## Sc6As3P2Te (C2/m)
r²SCAN results
ΔHf: -1.59 eV per atom

## GaAuLa2 (P4/mmm)
r²SCAN results
ΔHf: -0.73 eV per atom